Computed values

Q: What does ωB97M-V/SMD//B3LYP-D4 with no outer waters give for [TaCl2(OH)3(H2O)] dissolved in water (singlet state, octahedral geometry)?
A: The minimum tantalum–chlorine Wiberg bond index is 0.64, the maximum Ta–Cl Wiberg bond index is 0.68, the lowest Ta–OH WBI is 0.94, the largest Ta–O(hydroxo) Wiberg bond index is 1.08 and the Ta–OH₂ bond order (Wiberg) is 0.31.